HgZn2Co3Zr3 (Amm2, No. 38) | WC (remark: doubtful: it includes the strain energy of another functional's geometry) | mixing energy relative to ZrCoZn and ZrCoHg in the P-62m structure -10.35 meV/atom